DFT results

Ba2MgF6 in P-3m1 | r²SCAN | electron mass (in the ab plane): 1.0 m_e | electron mass (along c): 0.96 m_e
monoclinic C$_{12}$H$_{11}$N$_3$ in P2$_1$, monoclinic | r2SCAN+rVV10 shifted to the HSE06 gap | refractive index at long wavelengths: 1.93 | electronic permittivity: 3.73 | refractive index at 589 nm: 2.08 | birefringence at long wavelengths: 0.175 | birefringence at 589 nm: 0.298 | Abbe number: 6.4
monoclinic AgPtTeO$_6$ in C2/c, monoclinic | r²SCAN | distance to the next valence band of its spin: 0.14 eV
monoclinic Tb$_2$ZnMnO$_6$ in P2$_1$/c, monoclinic | r2SCAN+U | electrons per atom (filled shells, Tb 5d): 1.2 | band centre from the valence band top (filled shells, Tb 5d): -2.86 eV | electrons per atom (filled shells, Zn 3d): 9.9 | band centre from the valence band top (filled shells, Zn 3d): -4.38 eV | electrons per atom (filled shells, Mn 3d): 4.8 | band centre from the valence band top (filled shells, Mn 3d): -3.58 eV
tetragonal LaCu$_2$AlGe in P4/nmm, tetragonal | r²SCAN | interband ε2 (0.5 eV): 65 | interband ε2 (0.75 eV): 34 | interband ε2 (1 eV): 22 | interband ε2 (1.25 eV): 16 | interband ε2 (1.5 eV): 11 | interband ε2 (2 eV): 15
tetragonal La$_4$Ru in I4$_1$/amd, tetragonal | r²SCAN | volume: 34.6 Å³/atom
orthorhombic VFe$_2$Rh$_3$ in Cmmm, orthorhombic | r²SCAN | states at the Fermi level per eV per atom of its element (V 3d): 0.96 | states at the Fermi level per eV per atom of its element (Fe 3d): 0.67 | states at the Fermi level per eV per atom of its element (Rh 4d): 0.41
rhombohedral CsNaHg$_2$Br$_6$ in R$\bar{3}$, rhombohedral | r2SCAN+rVV10 | quadrupole coupling size (Na): 0.118 MHz | highest NQR line (Na): 0.059 MHz | field gradient Vzz (Br): -16.7 ×10²¹ V/m² | field gradient's asymmetry (Br): 0.32 | quadrupole coupling size (Br): 125 MHz | highest NQR line (Br): 63.5 MHz